Computed values

Crystal, Space group, Case, Functional, Remark, Result
"HfO2(-111) (monoclinic, hydroxylated, 2.3 terminal OH nm⁻² + 2.3 bridging OH nm⁻²)", -, "C atom (bonded to 3 H and C) of intact adsorbed EtOH, coverage 0.76 per nm²", r2SCAN ΔSCF on r2SCAN+rVV10 geometries, "its lab check passed, but had no case like this", "core-level C 1s binding energy (from the vacuum level of the adsorbate-free surface, calibrated to one measured line) 290.37 eV"
B20 CoSi, P213, Mo on Co's site, DFT (PBEsol), not checked against measurements, lowest principal value of the elastic dipole (positive if it expands the crystal) 14.6 eV; middle principal value of the elastic dipole (positive if it expands the crystal) 14.6 eV; highest principal value of the elastic dipole (positive if it expands the crystal) 15.2 eV
two-atom system of uncharged Be and Sb in free space, -, "lowest electronic state found, relative to the separate atoms", scalar-relativistic PBE0, not checked against measurements, interaction energy (1.5 Å apart) 6.098 eV; interaction energy (1.6 Å apart) 3.530 eV; interaction energy (1.8 Å apart) 0.568 eV; interaction energy (2 Å apart) -0.607 eV; interaction energy (2.2 Å apart) -1.034 eV
two-atom system of uncharged K and Te in free space, -, "lowest electronic state found, positive if the Te end is positive", scalar-relativistic r2SCAN, -, dipole moment (1.2 Å apart) -4.05 D; dipole moment (1.3 Å apart) -1.23 D; dipole moment (1.4 Å apart) -1.39 D; dipole moment (1.5 Å apart) -1.39 D; dipole moment (1.6 Å apart) -1.60 D; dipole moment (1.8 Å apart) -4.06 D
Σ25 (534)[11-2] symmetric tilt grain boundary in CsCl-type RuAl, -, -, r2SCAN + Landauer transport, this method missed its lab check on pure metals' clean boundaries, specific resistance 1.19 fΩ m²; mean electron reflection probability 62.3 %; Landauer conductance per area 0.5213 ×10¹⁵ S/m²
amorphous InGaZnO4 (cooled at 270 K/ps), -, "Zn atom (bonded to 3 O at 1.88 to 1.94 Å), defect-free, quenched sample 6", LAK on r2SCAN geometries, such values missed their lab check; a learned potential made the glass, quadrupole coupling C_Q of ⁶⁷Zn 49.3 MHz
gas-phase reaction TiF4(OH2) → TiF4 + H2O, -, -, a collision-limit estimate on r2SCAN-D4//PBE0-D3(BJ), not checked against measurements, log10 of an upper bound on the high-pressure rate constant in s⁻¹ (200 °C) 10.7; log10 of an upper bound on the high-pressure rate constant in s⁻¹ (300 °C) 11.6; log10 of an upper bound on the high-pressure rate constant in s⁻¹ (400 °C) 12.2
gas-phase oxidative addition Ru(acac)2(CO) + HCl → RuH(acac)2Cl(CO), -, acac: acetylacetonate, ωB97X-D3(BJ), "a species has a lower, rearranged form", Hirshfeld charge on the Ru in the product 0.51 e
H/Si(111) at a coverage of one H on every top-layer Si atom, -, "etch step (*Si)GeCl3 + HCl(g) → *SiH + GeCl4(g) (HCl breaking the last Ge-Si back bond), 1.15 nm² cell", HSE06-D3(BJ)//r2SCAN+rVV10 with a ωB97M-V cluster correction, r2SCAN+rVV10 missed its lab check on barriers, "activation barrier (from the adsorbed state) 2.77 eV; transition-state energy (relative to the separated reactants) 2.53 eV; reverse barrier (from the adsorbed products) 2.61 eV; overall barrier (largest rise from any state to a later one, desorption included) 2.77 eV"
•N≡Ga3 center near the interface of Al2O3 on GaN(0001), -, "1.1 Å into the GaN from interface 2, the N face, (000-1), of GaN against Al2O3, total charge 0, reaction: N-H + H′2 → N-H′ + HH′", r2SCAN+rVV10, one path at one site in one model; not checked against measurements, energy of the initial state relative to the neutral passivated site alone and H2 in the gas 0.86 eV; energy of the transition state relative to the neutral passivated site alone and H2 in the gas 2.67 eV; energy of the final state relative to the neutral passivated site alone and H2 in the gas 0.86 eV
a-SiO2 with a surface OH coverage of 4.1 per nm², -, "(cyclopentadienyl)tris(dimethylamido)hafnium adsorbed on a full inhibitor layer of benzotriazole (bound by benzotriazole + OH* → C6H4N3* + H2O; 2.1 per nm²), less one molecule per cell,, 1.45 nm² cell", transition-state theory on HSE06-D3(BJ)//r2SCAN+rVV10, not checked against measurements; one patch of a glass that a learned potential made; the reference layer relaxed to a lower form; the slab has a lower form; with estimated vibrations, Arrhenius activation energy of molecular desorption (250 °C) 0.90 eV; log10 of the rate constant of molecular desorption in s⁻¹ (150 °C) 8.4; log10 of the rate constant of molecular desorption in s⁻¹ (250 °C) 10.5; log10 of the rate constant of molecular desorption in s⁻¹ (350 °C) 11.8
shorted capacitor of wurtzite Al0.67Sc0.33N (0001) on Pt(111) and under Al(111), -, "8 cation planes thick, ordered alloy with zigzag chains of the rarer cation, fcc Pt and fcc Al strained to fit the film, abrupt single-domain model, polarized away from the top interface, at the interface that the polarization points toward", r2SCAN+rVV10, not checked against measurements; an electrode reconstructed, areal density of contacts from the film's Al to the electrode's Pt 10.9 per nm²; shortest length of contacts from the film's Al to the electrode's Pt 2.51 Å; mean length of contacts from the film's Al to the electrode's Pt 2.71 Å; areal density of contacts from the film's Sc to the electrode's Pt 14.5 per nm²; shortest length of contacts from the film's Sc to the electrode's Pt 2.69 Å; mean length of contacts from the film's Sc to the electrode's Pt 3.11 Å
two-atom system of uncharged Mn and Ag in free space, -, "lowest electronic state found, classical scattering by the repulsive part of the potential, Ag striking Mn at rest, by laboratory energy", scalar-relativistic r2SCAN, not checked against measurements, nuclear stopping cross section (at 296 eV) 544 eV Å²; nuclear stopping cross section (at 889 eV) 998 eV Å²; nuclear stopping cross section (at 2963 eV) 1840 eV Å²; nuclear stopping cross section (at 8890 eV) 2960 eV Å²
O vacancy with 2 added F atoms near the amorphous Al2O3/amorphous InGaZnO4 interface, -, 1.2 Å into the amorphous Al2O3 from interface 1, HSE06 hybrid DFT, one site in one model; shallow levels aren't counted, stable charge across the gap of amorphous InGaZnO4 0.00 e
perovskite compound KTaO3, -, "(001) film at -1% biaxial strain, space group P4mm, pseudocubic axes a ≤ b, single domain at 0 K and fixed strain", r2SCAN+rVV10 with PBEsol's Born charges and ε∞, "this method missed its lab check; functionals disagree on how polar it is; seems to include a switch that may be irreversible; the cell is polar, so this may be a frozen ferroelectric's response; the soft mode is very sensitive to the pseudopotentials", "permittivity between fields of ±1 MV/cm (normal to the film) 213; polarization induced by 1 MV/cm (normal to the film, in the stiffer sense) 7.01 μC/cm²; energy density stored at 1 MV/cm (normal to the film, in the stiffer sense) 2.88 J/cm³"
amorphous MoO3 with 4.1 OH/nm² (model of the native oxide on Mo), -, "reaction Mo(CO)6 → Mo(CO)5* + CO, 1.46 nm² cell, gas at 10 Pa", transition-state theory on r2SCAN+rVV10, "this method missed its lab check on sticking probabilities; from a constrained structure, not a true saddle; one patch of a glass that a learned potential made; with estimated vibrations", Arrhenius activation energy of the reaction from the adsorbed state (250 °C) 1.35 eV; log10 of the prefactor of the reaction from the adsorbed state in s⁻¹ (250 °C) 12.8; log10 of the rate constant of the reaction from the adsorbed state in s⁻¹ (250 °C) -0.3; log10 of the reaction probability per collision (250 °C) -11.4
Al at the symmetric [1-210] tilt grain boundary with (10-13) boundary plane in hcp Ru, -, one solute atom per 0.67 nm², r2SCAN meta-GGA, not checked against measurements; the host has moments that may be an artifact, free-surface segregation energy from a substitutional site in bulk Ru (negative if bound) (solute at its most stable site on either fracture surface) -1.25 eV
supported Sb_5 cluster on bare β-phase Mo2N(001), -, lowest flat-lying form, DFT (PBEsol), -, shortest Sb-Sb distance within the cluster 3.33 Å; shortest distance to a surface N atom 2.36 Å; net Bader charge on the cluster -0.50 e; net Hirshfeld spin moment on the cluster 0.0 μB; adhesion energy against the free cluster frozen in this shape (positive if bound) 15.89 eV
AlN (aluminum nitride), "P6_3mc, No. 186", "ordered alloy with yttrium at a site fraction x = 1/8 on the aluminum sublattice, wurtzite structure, neutral Al7YN8 cell of symmetry P3m1, in shear on (10-10) along [-12-10], other stresses relaxed", r2SCAN meta-GGA, on a coarse k-mesh that may miss the band edges, "band gap (from the highest filled to the lowest empty level, so zero if the guest adds carriers, at r2SCAN's highest stress) 3.39 eV"
bare C54-phase TiSi2(001), -, "tetrakis(dimethylamido)hafnium adsorbed on a full inhibitor layer of aniline (bound by aniline → C6H6N* + H*; 4.5 per nm²), less one molecule per cell,, 1.57 nm² cell, gas at 10 Pa", transition-state theory on optB88-vdW//r2SCAN+rVV10, not checked against measurements; other bonds change too; the slab has a lower form; with estimated vibrations, "log10 of the equilibrium fractional coverage by the intact molecule, ignoring reactions (250 °C) -4.6"
CH3NCCH* dissociation to CH2NCCH* + H* on the CoAl(110) surface exposing both Al and Co, -, -, r2SCAN+rVV10//rev-vdW-DF2, the same calculation in rev-vdW-DF2 missed its lab check; the slab's lower magnetic state isn't used, activation barrier from the adsorbed reactant 0.73 eV
amorphous Si3N4 with surface densities of 4.3 NH2 and 4.3 NH per nm², -, "HfCl4 adsorbed on a full inhibitor layer of 1,2,4-triazole (bound by triazole + NH2* → C2H2N3* + NH3; 3.4 per nm²), less one molecule per cell,, 1.16 nm² cell", rev-vdW-DF2//r2SCAN+rVV10, not checked against measurements; one patch of a glass that a learned potential made; the slab has a lower form, molecular adsorption energy (negative if bound) -1.80 eV
*CH2CO → *CH2C + *O over Mo(111), -, -, harmonic transition-state theory on r2SCAN+rVV10//rev-vdW-DF2, the same calculation in rev-vdW-DF2 missed its lab check on barriers, "log10 of the forward rate constant in s⁻¹ (200 °C) 9.5; log10 of the forward rate constant in s⁻¹ (300 °C) 10.2; log10 of the forward rate constant in s⁻¹ (400 °C) 10.6; log10 of the backward rate constant in s⁻¹ (300 °C, per site at unit coverages) -0.4; log10 of the reaction probability per collision from the gas (300 °C) 0.0"
"2×1-reconstructed Ge(001), otherwise Cl-terminated", -, "reaction GeH4(g) → GeH3* + H* (dissociative adsorption) at the two atoms of one dimer (bare Ge and bare Ge), 2.56 nm² cell", transition-state theory on RPBE//r2SCAN+rVV10, r2SCAN+rVV10 missed its lab check on barriers, "log10 of the rate of crossing the barrier in s⁻¹ (from the gas at 1 Torr, per free site, 300 °C) -4.8; log10 of the rate of crossing the barrier in s⁻¹ (from the gas at 1 Torr, per free site, 400 °C) -3.5; log10 of the rate of crossing the barrier in s⁻¹ (from the gas at 1 Torr, per free site, 500 °C) -2.6"